First-principles data

When a (001) slab of Ti3Cr2N5 (titanium chromium nitride) (Immm, no. 71) (14.6 Å film) is calculated with MS-PBEl, the total magnetic moment per atom is 0.5 μB per atom. When SrSc2FeO6 (R-3) is calculated with r²SCAN+rVV10, the near-Fermi-level density of states (DOS, window half-width ≈ 0.4 eV) is 0.276 states/eV per atom, the DOS spin polarization near E_F is 99.63 % and the max. atomic spin moment m_s is 3.411 μ_B. We ran HSE12s on RaPbTeO6 (P312, no. 149) and found that its calculated minimum direct energy gap is 3.575 eV. When YbPtGe (ytterbium platinum germanide) (Pnma, no. 62) is calculated with r²SCAN, the unit-cell parameter a is 7.020 Å, the b is 4.370 Å, the c is 7.477 Å, the ρ is 12.76 g/cm^3, the nearest-neighbor distance averaged over all atoms is 2.688 Å and the separation of the closest pair of atoms is 2.543 Å. When a neutral Nb vacancy in intermetallic TiNbGa6 (P4/mmm, no. 123) (32-atom cell) is calculated with PBEsol, the near-Fermi-level density of states (DOS, window half-width ≈ 0.4 eV) is 0.304 states/eV per atom. When Sr3Mn2FeO9 (strontium manganese iron oxide) (P3m1, no. 156) is calculated with r²SCAN (remark: doubtful), the near-Fermi-level density of states (DOS, window half-width ≈ 0.4 eV) is 0.215 states/eV per atom and the DOS spin polarization near E_F is 54.16 %. We ran r²SCAN+rVV10 on Nb2TiSnS4Se4 (C2/m, no. 12) and found that its near-Fermi-level density of states (DOS, window half-width ≈ 0.4 eV) is 0.365 states/eV per atom and its mixing energy relative to NbSnS2Se2 and NbTiS2Se2 in the P-3m1 structure is 24.26 meV per atom. We ran r²SCAN+rVV10 on Zr4NiBi2 (I4/mcm) and found that its near-Fermi-level density of states (DOS, window half-width ≈ 0.4 eV) is 0.906 states/eV per atom. We ran PET-OMAD-S (machine-learned potential) on InGa5BAs7 (R3m) and found that its bulk modulus K is 67 GPa. We ran PBEsol on intermetallic Fe3Al2 (Fdd2, no. 43) (remark: without LO-TO splitting) and found that its highest phonon wavenumber at q = 0 (without LO–TO splitting) is 396 cm-1. When the (010) surface of Pb3SSe2 (P21/m) (6.4 Å film) is calculated with HSE06, the γ_surf is 0.4 J m⁻². When Si-site Al (site 1 of 6) in PdNi2Si3 (palladium nickel silicide) (P4mm, no. 99) (1 in 24) is calculated with r²SCAN+SOC, the near-Fermi-level density of states (DOS, window half-width ≈ 0.4 eV) is 0.256 states/eV per atom. We ran r²SCAN+rVV10 on the (110) Zr4VCN4 surface (I4mm, no. 107) (6.8 Å film) and found that its calculated band gap E_g is 0.0 eV. When S-site O (site 4 of 4) in Sc5S7 (scandium sulfide) (C2/m, no. 12) (1 in 21) is calculated with HSE06, the near-Fermi-level density of states (DOS, window half-width ≈ 0.4 eV) is 0.151 states/eV per atom. When neutral Pt on the Ni site (site 2 of 2) in intermetallic CoPtNi6 (P-6m2, no. 187) (24-atom cell) is calculated with PBEsol+DMFT, the largest paramagnetic-state d-shell local moment at long times is 1.526 μ_B and the maximum equal-time d-shell moment is 1.853 μ_B. When the (100) Cs2OsCl5Br surface (I4mm, no. 107) (7.3 Å film) is calculated with HSE06, the ionisation energy is 6.2 eV. We ran PBEsol on the (11-20) surface of YAuO2 (R-3m) (12.4 Å film) and found that its calculated minimum direct energy gap is 2.483 eV. When the (001) surface of YZn3 (Pnma) (5.0 Å film) is calculated with PBEsol, the near-Fermi-level density of states (DOS, window half-width ≈ 0.2 eV) is 0.914 states/eV per atom. When the (110) surface of Sr2Ca (I4/mmm) (14.5 Å film) is calculated with HSE06, the calculated band gap E_g is 0.0 eV. We ran PET-OMat-S (machine-learned potential) on LaY3N4 (lanthanum yttrium nitride) (Pm-3m, no. 221) and found that its mixing energy relative to LaN and YN in the Fm-3m structure is 66.19 meV per atom. When HfSn2SiO8 (Immm) is calculated with r²SCAN+D3(BJ), the average volume per atom is 11 Å³ per atom. When ordered As2Te1.5S1.5 (Cm, no. 8) is calculated with r²SCAN+D3(BJ), the average volume per atom is 25 Å³ per atom. We ran HSE06 on CsBiSTe (R3m, no. 160) and found that its bulk modulus K is 31 GPa. When a neutral P self-interstitial in In7GaP4As4 (Pmm2, no. 25) (32-atom cell) is calculated with MVS, the total magnetization of the cell is 1 μ_B and the max. atomic spin moment m_s is 0.168 μ_B.